Relaxed structures from a DFT study of N on O's site next to Y on Hf's site in HfO2 (Pca21); at a 3-fold site of O

They can include metastable forms, forms that only their symmetry keeps from distorting, and reference structures, such as a clean host or a free molecule. Many lattices were held, and may come from another functional. Learned potentials proposed many of the starting structures, and made any amorphous part.

A supercell with the defect (31 Hf, 1 N, 63 O and 1 Y atoms, charge +1, net moment 1 μB), relaxed in r2SCAN:
96
Lattice="10.4922 0 0 0 5.0301 10.1176 5.2461 -10.0602 0" pbc="T T T"
Hf 5.407 -8.906 0.016
Hf 10.655 -8.889 0.006
Hf 8.051 -6.215 0.008
Hf 10.646 -3.856 0.032
Hf 2.806 -1.149 0.008
O 4.028 -4.879 1.216
O 6.704 -0.125 1.219
O 3.951 0.268 1.221
O 6.645 -5.308 1.251
O 11.892 -5.276 1.258
O 9.27 -4.842 1.282
O 1.386 -0.23 1.278
O 9.281 0.18 1.266
O 3.311 -2.229 1.709
O 5.959 -7.948 1.847
O 11.184 -7.889 1.832
O 13.837 -7.214 1.777
O 5.981 -3.003 1.751
O 8.57 -2.173 1.823
O 8.582 -7.174 1.867
O 11.217 -2.9 1.885
Hf 13.026 -3.931 2.393
Hf 5.084 -6.237 2.493
Hf 7.682 -3.89 2.49
Y 5.142 -1.176 2.506
Hf 10.325 -1.186 2.518
Hf 2.468 1.157 2.512
Hf 7.716 1.182 2.525
Hf 10.338 -6.189 2.557
O 3.884 -4.905 3.733
O 6.511 -5.298 3.784
O 11.727 -5.009 3.808
O 9.048 -4.83 3.823
O 1.23 -0.229 3.831
O 9.119 0.196 3.799
O 3.878 0.268 3.846
O 6.553 -0.121 3.856
O 12.406 -7.794 4.299
O 7.01 -2.794 4.279
O 2.712 -2.749 4.29
O 9.837 -2.189 4.348
O 15.047 -7.187 4.354
O 9.835 -7.128 4.396
O 1.945 2.1 4.396
N 4.04 -2.435 4.498
Hf 8.039 -6.258 5.064
Hf 13.29 -6.164 5.062
Hf 5.49 -4.013 5.064
Hf 10.522 -3.925 5.128
Hf 8.046 -1.156 5.053
Hf 5.471 1.211 5.063
Hf 10.632 1.198 5.073
Hf 2.759 -0.849 5.189
O 6.644 -5.245 6.33
O 11.868 -5.202 6.315
O 9.233 -4.852 6.344
O 14.499 -4.81 6.318
O 6.655 -0.199 6.332
O 9.257 0.188 6.329
O 11.841 -0.098 6.417
O 4.052 0.271 6.359
O 11.24 -2.798 6.749
O 5.938 -2.867 6.831
O 8.584 -2.195 6.85
O 0.679 2.204 6.895
O 5.968 2.17 6.879
O 3.314 2.884 6.906
O 8.562 2.88 6.864
O 3.287 -2.07 6.955
Hf 10.33 -6.215 7.61
Hf 15.539 -6.196 7.613
Hf 7.676 -3.85 7.619
Hf 12.938 -3.827 7.582
Hf 5.083 -1.178 7.601
Hf 10.312 -1.162 7.606
Hf 7.704 1.173 7.596
Hf 2.43 1.243 7.679
O 11.711 -5.211 8.837
O 9.099 -4.832 8.832
O 6.485 -0.203 8.848
O 3.837 0.189 8.848
O 6.454 -5.215 8.856
O 14.32 -4.821 8.852
O 11.692 -0.181 8.886
O 9.091 0.197 8.866
O 7.166 -2.872 9.416
O 12.383 -2.854 9.363
O 4.563 -2.173 9.409
O 9.785 -2.174 9.386
O 1.898 2.172 9.447
O 7.176 2.17 9.388
O 4.549 2.86 9.386
O 9.794 2.873 9.421
Hf 13.286 -1.194 10.075
Hf 5.433 1.16 10.092
Hf 8.039 3.868 10.112

A supercell with the defect (31 Hf, 1 N, 63 O and 1 Y atoms, charge +1, net moment 1 μB), relaxed in HSE06:
96
Lattice="10.4922 0 0 0 5.0301 10.1176 5.2461 -10.0602 0" pbc="T T T"
Hf 5.405 -8.903 0.023
Hf 10.651 -8.885 0.013
Hf 8.048 -6.217 0.016
Hf 10.642 -3.853 0.038
Hf 2.803 -1.154 0.019
Hf 8.037 -1.166 0.002
O 4.035 -4.888 1.222
O 6.71 -0.117 1.224
O 3.958 0.257 1.226
O 6.653 -5.297 1.258
O 11.9 -5.269 1.259
O 9.278 -4.849 1.288
O 1.395 -0.221 1.285
O 9.29 0.169 1.269
O 5.997 -2.986 1.737
O 3.328 -2.245 1.694
O 5.968 -7.938 1.835
O 11.191 -7.879 1.82
O 13.846 -7.224 1.766
O 8.582 -2.183 1.811
O 8.592 -7.184 1.854
O 11.229 -2.889 1.872
Hf 13.029 -3.935 2.391
Hf 5.084 -6.241 2.503
Hf 7.681 -3.884 2.498
Y 5.145 -1.173 2.509
Hf 10.326 -1.189 2.525
Hf 2.47 1.16 2.517
Hf 7.716 1.185 2.532
Hf 10.336 -6.193 2.562
O 3.871 -4.915 3.737
O 6.498 -5.286 3.79
O 11.714 -4.991 3.808
O 9.038 -4.842 3.829
O 1.227 -0.226 3.841
O 9.112 0.186 3.801
O 3.87 0.261 3.85
O 6.547 -0.112 3.859
O 12.396 -7.781 4.286
O 15.039 -7.201 4.341
O 7.007 -2.787 4.271
O 2.743 -2.73 4.269
O 9.83 -2.202 4.335
O 9.825 -7.138 4.384
O 1.935 2.112 4.38
N 4.046 -2.433 4.487
Hf 8.036 -6.263 5.071
Hf 13.291 -6.169 5.071
Hf 5.493 -4.006 5.076
Hf 10.511 -3.927 5.136
Hf 8.044 -1.157 5.06
Hf 5.471 1.214 5.068
Hf 10.635 1.2 5.08
Hf 2.766 -0.852 5.2
O 6.655 -5.232 6.334
O 11.877 -5.192 6.316
O 14.51 -4.821 6.321
O 6.668 -0.189 6.336
O 9.27 0.176 6.332
O 9.241 -4.865 6.351
O 11.857 -0.085 6.422
O 4.066 0.257 6.359
O 11.247 -2.787 6.733
O 5.945 -2.858 6.825
O 8.592 -2.208 6.837
O 0.688 2.217 6.882
O 5.976 2.181 6.866
O 3.322 2.87 6.892
O 8.571 2.868 6.851
O 3.293 -2.079 6.951
Hf 10.329 -6.221 7.619
Hf 15.538 -6.2 7.62
Hf 7.677 -3.847 7.628
Hf 12.935 -3.822 7.587
Hf 5.08 -1.184 7.609
Hf 10.313 -1.166 7.611
Hf 7.702 1.176 7.603
Hf 2.429 1.248 7.689
O 11.694 -5.2 8.841
O 9.084 -4.846 8.838
O 6.44 -5.204 8.86
O 14.304 -4.833 8.855
O 6.47 -0.191 8.853
O 11.677 -0.17 8.889
O 3.822 0.178 8.852
O 9.077 0.185 8.869
O 7.157 -2.861 9.407
O 12.371 -2.843 9.351
O 4.553 -2.183 9.4
O 9.774 -2.185 9.373
O 1.884 2.184 9.436
O 7.163 2.183 9.373
O 4.535 2.846 9.371
O 9.781 2.861 9.408
Hf 13.284 -1.2 10.08
Hf 5.432 1.165 10.101

A supercell with the defect (31 Hf, 1 N, 63 O and 1 Y atoms, charge +1, net moment 1 μB), relaxed in PBEsol:
96
Lattice="10.4922 0 0 0 5.0301 10.1176 5.2461 -10.0602 0" pbc="T T T"
Hf 5.407 -8.908 0.014
Hf 10.654 -8.894 0.005
Hf 8.052 -6.215 0.007
Hf 10.645 -3.857 0.032
Hf 2.807 -1.148 0.005
O 4.028 -4.881 1.218
O 6.7 -0.13 1.224
O 3.951 0.263 1.228
O 6.643 -5.307 1.255
O 11.889 -5.281 1.262
O 9.269 -4.842 1.288
O 1.384 -0.232 1.281
O 9.278 0.181 1.271
O 3.314 -2.229 1.704
O 5.959 -7.949 1.844
O 11.183 -7.892 1.831
O 13.837 -7.213 1.775
O 5.979 -2.999 1.75
O 8.573 -2.175 1.818
O 8.584 -7.175 1.865
O 11.218 -2.902 1.881
Hf 13.028 -3.934 2.386
Hf 5.082 -6.236 2.492
Hf 7.679 -3.89 2.489
Y 5.137 -1.176 2.508
Hf 10.323 -1.186 2.516
Hf 2.465 1.155 2.509
Hf 7.713 1.179 2.522
Hf 10.336 -6.19 2.557
O 3.885 -4.898 3.738
O 6.51 -5.3 3.787
O 11.73 -5.003 3.814
O 9.046 -4.831 3.827
O 1.23 -0.23 3.834
O 9.119 0.197 3.803
O 3.883 0.273 3.847
O 6.554 -0.126 3.857
O 12.404 -7.794 4.294
O 7.015 -2.797 4.278
O 2.732 -2.732 4.263
O 9.836 -2.189 4.345
O 15.045 -7.185 4.351
O 9.836 -7.125 4.397
O 1.946 2.096 4.394
N 4.048 -2.427 4.497
Hf 8.036 -6.257 5.063
Hf 13.291 -6.162 5.059
Hf 5.488 -4.005 5.06
Hf 10.516 -3.927 5.129
Hf 8.049 -1.156 5.052
Hf 5.474 1.21 5.06
Hf 10.634 1.197 5.071
Hf 2.766 -0.842 5.19
O 6.641 -5.245 6.336
O 11.865 -5.204 6.319
O 9.228 -4.853 6.35
O 14.495 -4.805 6.322
O 6.656 -0.199 6.335
O 9.258 0.188 6.335
O 11.841 -0.101 6.424
O 4.056 0.276 6.366
O 11.239 -2.8 6.747
O 5.94 -2.866 6.828
O 8.586 -2.195 6.849
O 0.68 2.204 6.89
O 5.97 2.169 6.877
O 3.313 2.886 6.905
O 8.562 2.882 6.859
O 3.285 -2.07 6.951
Hf 10.328 -6.216 7.607
Hf 15.537 -6.193 7.608
Hf 7.672 -3.85 7.618
Hf 12.935 -3.83 7.581
Hf 5.082 -1.177 7.599
Hf 10.311 -1.162 7.607
Hf 7.704 1.172 7.594
Hf 2.428 1.243 7.68
O 11.712 -5.215 8.842
O 9.101 -4.83 8.837
O 6.454 -5.218 8.86
O 14.32 -4.821 8.857
O 6.485 -0.205 8.852
O 11.691 -0.182 8.892
O 3.837 0.188 8.853
O 9.091 0.197 8.871
O 7.164 -2.874 9.415
O 12.38 -2.857 9.361
O 4.561 -2.174 9.404
O 9.784 -2.174 9.385
O 1.896 2.17 9.448
O 7.175 2.168 9.385
O 4.546 2.86 9.381
O 9.792 2.873 9.415
Hf 13.286 -1.195 10.072
Hf 5.435 1.16 10.09
Hf 8.039 3.866 10.11

A supercell with the defect (31 Hf, 1 N, 63 O and 1 Y atoms, charge +1, net moment 1 μB), relaxed in RPBE:
96
Lattice="10.4922 0 0 0 5.0301 10.1176 5.2461 -10.0602 0" pbc="T T T"
Hf 5.411 -8.91 0.006
Hf 10.648 -3.859 0.022
O 6.631 -5.32 1.24
O 4.015 -4.868 1.205
O 6.686 -0.146 1.215
O 3.943 0.276 1.218
O 11.878 -5.29 1.253
O 9.258 -4.83 1.275
O 1.373 -0.243 1.267
O 9.265 0.195 1.26
O 3.288 -2.202 1.733
O 13.82 -7.198 1.794
O 5.946 -3.024 1.783
O 8.549 -2.155 1.842
O 5.942 -7.966 1.867
O 11.168 -7.908 1.853
O 8.567 -7.158 1.887
O 11.197 -2.921 1.904
Hf 13.023 -3.927 2.384
Hf 5.082 -6.235 2.481
Hf 10.337 -6.186 2.549
Hf 7.678 -3.891 2.48
Y 5.132 -1.179 2.499
Hf 10.323 -1.185 2.506
Hf 2.466 1.153 2.504
Hf 7.711 1.174 2.514
O 3.898 -4.89 3.724
O 6.526 -5.315 3.774
O 11.745 -5.028 3.805
O 9.06 -4.813 3.814
O 1.238 -0.239 3.815
O 6.556 -0.146 3.845
O 9.129 0.21 3.793
O 3.898 0.275 3.834
O 12.426 -7.819 4.318
O 2.698 -2.765 4.315
O 7.023 -2.807 4.293
O 15.065 -7.164 4.375
O 9.857 -7.107 4.419
O 9.856 -2.168 4.366
O 1.968 2.075 4.423
N 4.034 -2.431 4.506
Hf 5.485 -4.012 5.044
Hf 8.049 -1.157 5.043
Hf 8.042 -6.254 5.056
Hf 13.29 -6.16 5.051
Hf 10.532 -3.922 5.114
Hf 5.475 1.206 5.052
Hf 10.631 1.196 5.063
Hf 2.76 -0.838 5.175
O 6.629 -5.26 6.323
O 11.858 -5.214 6.309
O 9.221 -4.831 6.333
O 14.485 -4.792 6.311
O 6.64 -0.212 6.322
O 9.242 0.204 6.324
O 11.823 -0.115 6.408
O 4.039 0.295 6.356
O 5.925 -2.879 6.839
O 11.232 -2.813 6.764
O 8.57 -2.176 6.868
O 0.664 2.184 6.915
O 5.955 2.153 6.899
O 3.298 2.91 6.931
O 8.545 2.901 6.883
O 3.274 -2.049 6.969
Hf 10.332 -6.209 7.598
Hf 15.54 -6.191 7.601
Hf 7.673 -3.852 7.607
Hf 12.941 -3.828 7.574
Hf 5.085 -1.174 7.591
Hf 10.31 -1.161 7.599
Hf 7.705 1.171 7.587
Hf 2.43 1.239 7.668
O 6.473 -5.232 8.848
O 11.732 -5.228 8.829
O 9.12 -4.811 8.824
O 14.34 -4.804 8.847
O 6.504 -0.219 8.84
O 3.857 0.207 8.842
O 11.709 -0.196 8.878
O 9.108 0.213 8.86
O 7.182 -2.89 9.432
O 12.4 -2.874 9.382
O 4.581 -2.155 9.424
O 9.804 -2.156 9.405
O 7.197 2.148 9.414
O 4.572 2.885 9.41
O 9.814 2.894 9.44
O 1.92 2.15 9.469
Hf 10.657 -3.866 10.116
Hf 8.055 -1.182 10.115
Hf 13.289 -1.19 10.064
Hf 5.437 1.158 10.084
Hf 2.81 3.885 10.112
Hf 8.041 3.871 10.102
